Crystal, Space group, Method, Excess of the least direct gap over the band gap by HSE06 with spin-orbit coupling [eV], Narrowing of HSE06's band gap by spin-orbit coupling [eV]
Ga2PdS4, "P2_1/c, #14", HSE06 with spin-orbit coupling, 0.10, 0.00
rucklidgeite (Bi2PbTe4), -, HSE06 with spin-orbit coupling, 0.00, 1.06
MgGa2Te4, R-3m, HSE06 with spin-orbit coupling, 0.00, 0.27
PtK2Br6, "I4/m, #87", HSE06 with spin-orbit coupling, 0.11, 0.08
double perovskite CuBiCs2Cl6, "Fm-3m, #225", HSE06 with spin-orbit coupling, 0.55, 0.55
CsMg2Zn2P3, P4/mmm, HSE06 with spin-orbit coupling, 0.02, 0.00
K2PdCl4, P4/mmm, HSE06 with spin-orbit coupling, 0.00, 0.06
BiCsS2, "R-3m, #166", HSE06 with spin-orbit coupling, 0.40, 0.55